Computed values

## tetragonal AlGa4Sb5 (space group I-4m2)
MACE-MPA-0+D3(BJ) (machine-learned potential) results
shear modulus (Hill average): 25.79 GPa
Young's modulus (Hill average): 67.03 GPa
elastic constant C11: 98.70 GPa
elastic constant C12: 23.22 GPa
elastic constant C13: 45.84 GPa
elastic constant C33: 74.96 GPa

## tetragonal CSi3 (space group P-4m2)
MACE-MPA-0 (machine-learned potential) results
remark: doubtful: it relaxed to a cell whose proportions differ from the given one's by over 8%
shear modulus (Hill average): 48.40 GPa
Young's modulus (Hill average): 126.7 GPa
elastic constant C11: 167.6 GPa
elastic constant C12: 61.10 GPa
elastic constant C13: 91.23 GPa
elastic constant C33: 177.1 GPa

## monoclinic ZnCd4MgTe6 (space group Cm)
PET-MAD-S 1.6+D3(BJ) (machine-learned potential) results
shear modulus (Hill average): 13.78 GPa
Young's modulus (Hill average): 37.15 GPa
Poisson's ratio (Hill average): 0.348
longitudinal speed of sound in a polycrystal: 3.289 km/s
transverse speed of sound in a polycrystal: 1.589 km/s
elastic Debye temperature: 165.6 K

## orthorhombic HgZnSeTe (space group Pmm2), using the CdHgSeTe cell parameters
PET-OMat-S (machine-learned potential) results
shear modulus (Hill average): 16.31 GPa
Young's modulus (Hill average): 39.78 GPa
Poisson's ratio (Hill average): 0.220
longitudinal speed of sound in a polycrystal: 2.782 km/s
transverse speed of sound in a polycrystal: 1.668 km/s
elastic Debye temperature: 170.5 K